Simulation summary

At the r2SCAN+rVV10 level, Y/Mo co-doped tetragonal HfO2 (P42/nmc) with 12.5% Y and 6.25% Mo on the cation sites (zero stress, one Hf26Y4Mo2O64 special quasirandom structure (SQS)) (remark: the tetragonal cell is distorted, and is tetragonal only on average) shows a volume per cation site of 33.68 Å³.

According to r2SCAN+rVV10, antipolar orthorhombic (Pbca) HfO2 with S on 1.56% of the anion sites (stress-free, Hf32O63S cell) has a volume per cation site of 33.18 Å³.

At the r2SCAN+rVV10 level, ZrO2 (polar orthorhombic Pca2₁) doped with Sr on 6.25% of the cation sublattice and charge-balanced by vacancies on 3.12% of O sites ((001) film, in-plane biaxial strain +2%, a single quasi-random Zr30Sr2O62 configuration, best (lowest) unconstrained path found for reversing P in 32 f.u.) shows a volume per cation site (at the transition state) of 35.31 Å³ and a calculated band gap (at the transition state) of 4.03 eV.

According to r2SCAN+rVV10, Zn-Hf co-doped wurtzite Al0.75Sc0.25N with 2.08% Zn and 2.08% Hf on the cation sites (zero stress, single Al34Sc12HfZnN48 SQS, lowest-energy unconstrained switching path found, 48 f.u. reversed) has a volume per cation site (at the transition state) of 22.93 Å³, a c/a ratio (at the transition state) of 1.536 and a calculated band gap (at the transition state) of 3.17 eV.